Q: What does BEEF-vdW give for Bi4La2Rh in P-4m2, No. 115?
A: The electronic density of states near the Fermi level (within about 0.4 eV) is 0.747 states/eV per atom.

Task: estimate the HSE06 hybrid DFT result for Sc3Pt2Al in C2/m.
Answer: electronic density of states near the Fermi level (within about 0.4 eV) 0.484 states/eV per atom

Q: What does GGA-PBEsol give for a neutral La-on-Mn antisite defect (La_Mn) in LaMnSi in P4/nmm, No. 129 (supercell size: 24 atoms)?
A: The electronic density of states near the Fermi level (within about 0.4 eV) is 0.957 states/eV per atom, the DOS spin polarization near E_F is -16.20 %, the total spin moment m_s of the cell is 12.01 μB and the maximum local spin moment is 2.098 μB.

Task: estimate the GGA-PBEsol result for Cu4PtSr in P-6m2, No. 187.
Answer: electronic density of states near the Fermi level (within about 0.4 eV) 0.288 states/eV per atom

Q: What does HISS give for F at the O position (F_O) in corundum-type titanium(III) oxide (F doping level: 16.7%)?
A: The electronic density of states near the Fermi level (within about 0.4 eV) is 0.205 states/eV per atom.

Task: estimate the DFT-LDA result for Ag2Al2La in I4/mmm, No. 139.
Answer: electronic density of states near the Fermi level (within about 0.4 eV) 0.654 states/eV per atom

Q: What does optB88-vdW give for a neutral missing Sn atom (V_Sn) in InNi3Se2Sn in R-3m, No. 166 (supercell size: 28 atoms)?
A: The electronic density of states near the Fermi level (within about 0.4 eV) is 0.570 states/eV per atom.

Task: estimate the r2SCAN meta-GGA result for Se at the B position (Se_B) in BHf4In2N in P-3m1, No. 164 (1-in-4 replacement).
Answer: electronic density of states near the Fermi level (within about 0.4 eV) 0.348 states/eV per atom

Task: estimate the GGA-PBEsol result for Rb substituting for Ba in BaAuGe in P63/mmc (12.5% Rb).
Answer: electronic density of states near the Fermi level (within about 0.4 eV) 0.688 states/eV per atom

Q: What does GGA-PBEsol give for Ti3VN4 in Cmmm?
A: The electronic density of states near the Fermi level (within about 0.4 eV) is 0.477 states/eV per atom.

Task: estimate the r2SCAN meta-GGA result for a neutral missing Cu atom (V_Cu) (next to 4 As, 2 Cu and 8 Pd) in AsCu3Pd4 in I4/mmm, No. 139 (supercell size: 32 atoms).
Answer: electronic density of states near the Fermi level (within about 0.4 eV) 0.389 states/eV per atom

Task: estimate the r2SCAN meta-GGA result for a neutral missing Ga atom (V_Ga) (next to 4 Fe and 6 Ga) in Fe5Ga7Zr in C2, No. 5 (supercell size: 26 atoms).
Answer: electronic density of states near the Fermi level (within about 0.4 eV) 0.499 states/eV per atom, DOS spin polarization near E_F -20.53 %, total spin moment m_s of the cell 23.28 μB and maximum local spin moment 2.713 μB

Task: estimate the GGA-PBEsol result for a neutral Sc interstitial in ScHfSb in P4/nmm (24-atom cell).
Answer: electronic density of states near the Fermi level (within about 0.4 eV) 0.829 states/eV per atom

Task: estimate the r2SCAN+D3(BJ) result for In at the Ga position (In_Ga) in Ag2BaGa2Mg2 in R-3m, No. 166 (1-in-8 replacement).
Answer: electronic density of states near the Fermi level (within about 0.4 eV) 0.493 states/eV per atom

Q: What does GGA-PBEsol give for Nb at the Zr position (Nb_Zr) in InSSeZr in R3m, No. 160 (1-in-7 replacement)?
A: The electronic density of states near the Fermi level (within about 0.4 eV) is 0.429 states/eV per atom.

Task: estimate the r2SCAN meta-GGA result for a neutral Sc-on-Ga antisite (next to 5 Ga, 5 Ni and 2 Sc) in ScNi5Ga7 in C2 (26-atom cell).
Answer: electronic density of states near the Fermi level (within about 0.4 eV) 0.480 states/eV per atom